{"formula": "interstitial C at the coincidence interface of Al-terminated θ-CuAl2(001) with N-terminated WC-type TaN(0001)", "case": "one solute atom per 1.08 nm², matched at 3:15 surface cells, rotated by 15°, TaN strained by 0.1% and -3.7%", "xc": "DFT (PBEsol)", "remark": "not checked against measurements; an idealized interface, with no sites tried inside the TaN", "segregation energy at the most stable site, relative to an interstitial site in bulk CuAl2 (negative = favourable) [eV]": -0.48}